Simulation summary

| Crystal | Space group | Case | Method | Remark | Result |
|---|---|---|---|---|---|
| SbVS4 | P2/m | nanosheet, 2-layer slab | rev-vdW-DF2 | - | E_vac − E_F 5.9 eV |
| Cr2Co | I4/mmm | point defect Al_{Co}, 1/9 substitution | DFT-PBEsol | - | cell parameter a 2.409 angstrom; unit-cell parameter c 11.26 angstrom; average nearest-neighbor distance at the 12-coordinate dopant site 2.500 angstrom; relative change in mean atomic volume 1.298 % |
| 4Hb-tantalum disulphide | P63/mmc | point defect Gd_{Ta} (site 1 of 2), 1/12 substitution | HSE06+D3(BJ) | - | average DOS within approximately ±0.4 eV of the Fermi level 0.327 states/eV per atom; spin polarization near the Fermi level 27.30 %; net μ_spin per cell 3.426 μB; largest local magnetic moment (spin contribution) 7.025 μB |
| ordered Mg0.5Cd0.5S | P-4m2 | - | DFT-r2SCAN | - | Hill-averaged shear modulus G_H 18.93 GPa; isotropic Young's modulus in the Voigt–Reuss–Hill (VRH) scheme 51.38 GPa; mixing energy relative to CdS and MgS in the F-43m structure 0.330 meV per atom; Poisson's ratio (Hill) 0.357; v_L (polycrystal) 4.950 km/s; transverse sound velocity v_t of the polycrystalline aggregate 2.333 km/s |
| Au5Cu2Ni2 | Imm2 | - | EAM (force field) | - | transverse sound velocity v_t of the polycrystalline aggregate 1.491 km/s; θ_D from the mean sound velocity 205.0 K |
| Sc2PdAg | P4/mmm | (110) facet, t_film = 14.1 Å | DFT-PBEsol | - | E_vac − E_F 3.6 eV |
| Ba5As2 | C2/c | (001) facet, t_film = 8.6 Å | PET-OMat-S (machine-learned potential) | - | surface energy 0.3 J m-2 |
| ScHf2TaC4 | P2/m | point defect V_{Hf}⁰ (site 1 of 2), 32-atom host supercell | DFT-PBEsol | - | average DOS within approximately ±0.4 eV of the Fermi level 0.279 states/eV per atom |
| Al2SbBi | I-42d | (110) facet, t_film = 8.8 Å | sX-LDA | doubtful: it includes the strain energy of another functional's geometry | surface energy 0.6 J m-2 |
| HfZrCTe | P-3m1 | point defect Ta_{Hf}, 1/8 substitution | DFT-HSE06 | - | average DOS within approximately ±0.4 eV of the Fermi level 0.239 states/eV per atom |
| Cd4Hg2Se5Te | Cm | point defect Te_{Se}⁰ (site 5 of 5), relative to the pure elements, supercell of 36 atoms | DFT-PBEsol | - | formation energy E_f 0.4 eV |
| Hf3Te2 | I4/mmm | point defect Ir_{Hf} (10-fold site), 1/15 substitution | MACE-MPA-0 (machine-learned potential) | doubtful: it includes the strain energy of another functional's geometry | substitutional energy -0.1 eV |
| LiYCu2P2 | P-3m1 | - | BEEF-vdW | - | average DOS within approximately ±0.2 eV of the Fermi level 0.073 states/eV per atom |
| Cs2Rb2HgBi2 | R-3m | - | DFT-HSE06 | - | calculated band gap 0.8 eV |
| CoFe | Pm-3m | (110) surface, 9.9 Å film | DFT (LDA) | - | E_vac − E_F 5.2 eV |
| InAl2As2Sb | I-4m2 | point defect Ge_{As}, 1/10 substitution | revTPSS | doubtful: it includes the strain energy of another functional's geometry | substitutional energy 1.4 eV |
| Zn2CdO3 | Cmc21 | (110) facet, t_film = 10.1 Å | DFT-r2SCAN | - | mean nearest-neighbour (NN) spacing 1.972 angstrom; slab thickness d between the centres of the outermost atoms 8.485 angstrom; shortest interatomic distance d_min 1.875 angstrom |
| BaRu2AsP | I4mm | point defect P_{i}⁰, 25-atom host supercell | DFT-r2SCAN | - | maximum host-atom displacement 1.744 angstrom |
| Pt5PdCu4 | P4/mmm | (101) facet, t_film = 10.8 Å | DFT-HSE06 | - | E_vac − E_F 5.0 eV |
| Ti3W3Al2 | R32 | (10-10) facet, t_film = 10.2 Å | BEEF-vdW | - | E_vac − E_F 4.2 eV |
| BaLaAu4 | I-4m2 | (100) facet, t_film = 6.3 Å | SevenNet-l3i5 (machine-learned potential) | doubtful: the cell's symmetry or starting geometry may have kept it from a lower structure | surface energy 0.5 J m-2 |
| Co4Cu | P-6m2 | point defect Ag_{Cu}, doped with 25% silver | DFT-PBEsol | - | cell parameter a 2.489 angstrom; unit-cell parameter c 20.27 angstrom; average nearest-neighbor distance at the 12-coordinate dopant site 2.624 angstrom; relative change in mean atomic volume 2.966 % |
| AsSe2 | C2/m | nanosheet, 3-layer slab | r2SCAN+rVV10 | - | calculated band gap 0.8 eV |
| Ti2Co7 | Fmmm | (001) surface, 11.6 Å film | DFT-PBEsol | - | net spin moment 0.9 μ_B/atom |
| Hf2ZrSiC4 | P3m1 | (11-20) facet, t_film = 7.0 Å | DFT-HSE06 | - | calculated minimum direct band gap 1.596 eV |
| HfZrBi | Pnma | - | DFT-r2SCAN | - | cell volume per atom 23 A^3/atom |
| SrMgAg5 | I-4m2 | (100) facet, t_film = 3.6 Å | DFT-PBEsol | - | E_vac − E_F 4.3 eV |
| PtNi4CuAl6 | P4mm | point defect V_{Al}⁰ (next to 6 Al, 2 Cu and 6 Ni), 24-atom host supercell | DFT-r2SCAN | doubtful: the result may have an error that comes from the set-up or the analysis | average outward relaxation of the first-neighbor shell around the defect -0.033 angstrom |
| MgPb4Se5 | C2/m | - | PET-OMAD-S (machine-learned potential) | - | formation energy -0.7 eV atom⁻¹ |
| Nb2Cr3C2 | C2/m | - | DFT-r2SCAN | - | average DOS within approximately ±0.4 eV of the Fermi level 0.600 states/eV per atom; Hill-averaged shear modulus G_H 142.6 GPa; isotropic Young's modulus in the Voigt–Reuss–Hill (VRH) scheme 367.1 GPa; Poisson's ratio (Hill) 0.287; v_L (polycrystal) 7.775 km/s; transverse sound velocity v_t of the polycrystalline aggregate 4.246 km/s |
| Ba3In2Bi4 | C2/m | - | DFT-PBEsol | without LO-TO splitting | maximum zone-center phonon frequency (no LO-TO splitting) 129 cm^-1 |
| Y5Te | P4/mmm | (110) facet, t_film = 5.4 Å | DFT-HSE06 | - | calculated band gap 0.0 eV |